Simulation summary

Au<sub>2</sub>Cu in I4/mmm, no. 139, Cd-on-Au substitution (CdAu), 1 in 18
functional: hybrid DFT (HSE06)
remark: doubtful: the cells may differ in a second way, such as a distortion that only some of them made, so their differences needn't come from the stated change
average DOS within approximately ±0.4 eV of the Fermi level: 0.230 states/eV per atom

SrAg4Ge2 in Cmmm, (100) surface, 8.8 Å film
functional: hybrid DFT (HSE06)
theoretical electronic band gap: 0.0 eV

YGa<sub>3</sub> in C2/m, no. 12
functional: DFT (PBEsol)
average DOS within approximately ±0.4 eV of the Fermi level: 0.326 states/eV per atom

LiMgCl<sub>2</sub>Br in P2<sub>1</sub>/m, no. 11, (100) face, 12.5 Å film
functional: DFT (r2SCAN)
electron affinity (EA): 2.0 eV